Calculated properties

compound; case; theory; remark; result
adsorbate-free W(110); "O atom (bonded to 3 W of the surface; one of 2 alike) of reacted O2 (split into 2 × O (on W)), adsorbed at a surface density of 0.88 × 10¹⁴ per cm²"; r2SCAN on r2SCAN+rVV10 geometries; other products may be lower; "ground-state Bader charge of O -1.14 e; Bader charge on core-ionised O, counting the hole's positive charge -0.77 e; screening electrons gained by the adsorbate with the core hole (Bader count, which overstates charge transfer) 0.65"
a-In-Ga-O (cation ratio In:Ga = 1:5); "O atom (bonded to 1 In and 2 Ga; 2.72 Å from the defect) at an O vacancy (charge 0; the missing O was bonded to 3 Ga; nearest metals Ga at 1.4 Å, Ga at 1.5 Å, Ga at 2.3 Å, Ga at 2.7 Å and Ga at 3.4 Å)"; LAK on r2SCAN geometries; "such values missed their lab check; a learned potential made the glass; includes a lasting rearrangement of the glass"; ¹⁷O quadrupole coupling constant (C_Q) -5.66 MHz
amorphous Al2O3 between Mo(110) electrodes with 6.2 more O per nm²; "O atom (bonded to 1 Al at 1.87 Å and 3 Mo at 2.06 to 2.29 Å; 2.9 Å from the defect's centre; 1.4 Å outside the electrode's outer plane) at interstitial H (1.1 Å outside the electrode's outer plane) in a stack"; PBEsol ΔSCF on r2SCAN geometries; "atoms' shifts narrowly missed their lab check; one small model of the interface; the stack has a lower, rebuilt form"; "O 1s CLS vs. the same atom with the defect absent -0.06 eV; contribution of initial-state effects to the oxygen 1s XPS shift compared with the same atom without the defect -0.07 eV; final-state component of the O 1s CLS vs. the same atom in the defect-free cell 0.01 eV"
gaseous AsH(OMe); name: hydrido(methoxo)arsenic; B2GP-PLYP-D3(BJ)//ωB97X-D3(BJ); not checked against measurements; "vertical IE 8.06 eV; adiabatic IE 7.87 eV; electron affinity at the fixed neutral geometry 0.67 eV; electron affinity E(optimized neutral) − E(optimized anion) 0.94 eV; negative-ion vertical detachment energy 1.12 eV"
Al2O3 (amorphous); one He atom, most stable site in a single supercell, center 2.34 Å from the nearest unperturbed host atom, shortest guest–host distance d(He–Al) = 2.36 Å; PBE0-D3(BJ) on r2SCAN+rVV10 geometries; "not checked against measurements; a learned potential made the glass"; E_sol (vs. free gas, < 0 if bound) 0.22 eV
Ga on Hf's site near the interface of amorphous HfO2 on amorphous InGaZn4O7; 3.8 Å into the amorphous HfO2 from interface 1, at a site bonded to 7 O; r2SCAN meta-GGA; "one site in one model; includes a wider rearrangement of the stack; not converged with the cell's size; its depth differs with its charge; the same calculation in HSE06 missed its lab check"; disproportionation energy U_eff for 2 D^q → D^(q+1) + D^(q−1), q = 0 -0.33 eV
ε-TaN(10-11) surface reaction Ta(NH)F4(ad) + H(ad) → Ta(NH)F3(ad) + HF(ad) (N termination); -; optB88-vdW//rev-vdW-DF2; "the same calculation in rev-vdW-DF2 missed its lab check; only an estimate, as no saddle converged; a reactant or product has no intact minimum"; reaction barrier referenced to the separately adsorbed reactants 2.60 eV
gas-phase reaction Cu(dmap) + H2O → Cu(OH) + Hdmap; dmap: 1-dimethylamino-2-propoxo; r2SCAN-D4//PBE0-D3(BJ); "not checked against measurements; the saddle lies below the separated products; the reactants first form a complex; the barrier from the reactants' complex may be much higher"; one-step activation enthalpy at 298 K relative to the separated reactants -87.1 kJ/mol